First-principles data

When CuAu-ordered In0.5Ga0.5P (P-4m2) is calculated with r²SCAN shifted to the HSE06 gap, the refractive index at 589 nm (E ⊥ c) is 3.40 and the n (E ∥ c, λ = 589 nm) is 3.45.

When Ca3LaTl4 (R-3m) is calculated with r²SCAN, the Tl 6p PDOS per atom integrated over occupied states is 2.5 and the normalized first moment of the occupied Tl 6p projected density of states about EF is -1.53 eV.

When CaAl3Si (I4mm) is calculated with r²SCAN, the B0 is 64 GPa.

We ran r²SCAN on Rb2B2S7 (C2/c) and found that its r²SCAN bandgap excluding SOC is 2.97 eV.

We ran r²SCAN on Eu2NiRhIn4 (Amm2) and found that its Eu 5d PDOS per atom integrated over occupied states is 1.7, its normalized first moment of the occupied Eu 5d projected density of states about EF is -2.83 eV, its Eu 4f PDOS per atom integrated over occupied states is 6.8, its normalized first moment of the occupied Eu 4f projected density of states about EF is -0.34 eV, its Ni 3d PDOS per atom integrated over occupied states is 8.9 and its normalized first moment of the occupied Ni 3d projected density of states about EF is -1.55 eV.

When Sc4RhCu2In (R-3m) is calculated with r²SCAN (remark: metallic, and in good metals electrons carry most of the heat), the bulk-to-shear modulus ratio is 2.51, the longitudinal acoustic velocity is 5.02 km/s, the vt is 2.56 km/s, the Debye sound velocity vD is 2.87 km/s, the Debye temperature (ΘD) is 325 K and the κph,min is 0.81 W/(m·K).

When Y3ZrFe8 (R3m) is calculated with r²SCAN, the partial DOS of Y 4d states at EF per eV and Y atom is 0.41, the partial DOS of Zr 4d states at EF per eV and Zr atom is 0.36 and the partial DOS of Fe 3d states at EF per eV and Fe atom is 0.49.

We ran r²SCAN on Ca2B5 (C2/c) and found that its bulk resistivity times mean free path along the axis where the product is largest is 50.8 ×10⁻¹⁶ Ω m².

We ran r²SCAN+rVV10 on C6H6N4O3Pb (P2_1/c) and found that its average atomic basin volume of lead from Bader analysis is 21.3 Å3, its average atomic basin volume of carbon from Bader analysis is 8.9 Å3, its average atomic basin volume of oxygen from Bader analysis is 14.8 Å3, its average atomic basin volume of nitrogen from Bader analysis is 13.9 Å3 and its average atomic basin volume of hydrogen from Bader analysis is 4.4 Å3.

When Mg2PdIn8 (P4/mmm) is calculated with r²SCAN, the average atomic basin volume of magnesium from Bader analysis is 8.4 Å3, the average atomic basin volume of palladium from Bader analysis is 21.5 Å3 and the average atomic basin volume of indium from Bader analysis is 27.5 Å3.

When AuGaGe (F-43m) is calculated with r²SCAN, the Fermi-level density of states g(EF) in the presence of SOC is 0.29 per eV per atom.

We ran r²SCAN+rVV10 on CsBr2 (I4/mmm) and found that its average atomic basin volume of cesium from Bader analysis is 38.8 Å3 and its average atomic basin volume of bromine from Bader analysis is 40.2 Å3.

We ran r²SCAN+rVV10 on Tl3Sc3NpSe8 (R-3m) and found that its calculated VBM–CBM gap is 0.56 eV.

When Mg2V3O8 (C2/m) is calculated with r²SCAN+U, the enthalpy of formation is -2.63 eV atom⁻¹.

When Rb2PbTeS (P21/m) is calculated with r²SCAN+rVV10 shifted to the HSE06 gap, the calculated absorption onset relative to the band gap is 0.28 eV, the optical absorption edge at 10 μm⁻¹ (direct transitions only) is 2.39 eV, the direct optical absorption coefficient α at λ = 589 nm is 3.2 per μm and the ideal solar conversion efficiency of a 0.5 micron thick PV cell without phonon-assisted absorption is 19.2 %.

We ran r²SCAN on Pd2Pt5P2 (P-1) and found that its ε″ (interband, 0.5 eV) is 79, its ε″ (interband, 0.75 eV) is 50, its ε″ (interband, 1 eV) is 36, its ε″ (interband, 1.25 eV) is 31, its ε″ (interband, 1.5 eV) is 28 and its ε″ (interband, 2 eV) is 22.

We ran HSE on Sr4CoO6 (R-3c) and found that its calculated smallest direct gap is 2.75 eV.

We ran r²SCAN on Ba12Pd6Bi (Im-3) and found that its elastic tensor component C11 is 37.2 GPa, its elastic tensor component C12 is 8.9 GPa and its elastic tensor component C44 is 8.7 GPa.

We ran r²SCAN on Mg2Ga9Sn (P4/mmm) and found that its average atomic basin volume of magnesium from Bader analysis is 6.3 Å3, its average atomic basin volume of gallium from Bader analysis is 21.0 Å3 and its average atomic basin volume of tin from Bader analysis is 23.2 Å3.

When TlNpMoO6 (P-31c) is calculated with r²SCAN, the convex hull distance ΔE_hull is 129 meV atom⁻¹, the atomisation energy per atom is 5.52 eV atom⁻¹, the crystal density is 6.68 g/cm³ and the DFT+SOC formation energy is -2.283 eV atom⁻¹.

We ran r²SCAN on Ba2Pt4Zn5 (Fmmm) and found that its ħω_p (intraband, unscreened) is 3.05 eV, its lowest of the three principal unscreened plasma energies is 2.10 eV, its lowest plasmon excitation energy is 20.63 eV, its plasmonic FOM (−Re ε/Im ε) at 633 nm is 0.19, its solar energy absorption of an opaque layer is 41 % and its daylight transmission at 10 nm thickness is 31 %.

When KMn(SeO4)2 (P-1) is calculated with r²SCAN, the critical temperature for antiferromagnetic order is 6.1 K, the magnetic ordering temperature in the mean-field approximation is 13 K, the paramagnetic Curie–Weiss temperature is -1.5 K, the energy width of the spin-wave spectrum is 2.5 meV and the maximum spin-wave velocity is 0.82 km/s.

When CaLaMgAg (F-43m) is calculated with r²SCAN, the reflectivity at 450 nm is 45 %, the reflectivity at 550 nm is 54 %, the reflectivity at 633 nm is 50 % and the reflectivity at 650 nm is 52 %.

When CoFeSe4 (P2/m) is calculated with r²SCAN+rVV10, the Co 3d PDOS per atom integrated over occupied states is 7.7, the normalized first moment of the occupied Co 3d projected density of states about EF is -1.77 eV, the Fe 3d PDOS per atom integrated over occupied states is 6.4, the normalized first moment of the occupied Fe 3d projected density of states about EF is -3.23 eV, the Se 4p PDOS per atom integrated over occupied states is 4.4 and the normalized first moment of the occupied Se 4p projected density of states about EF is -3.46 eV.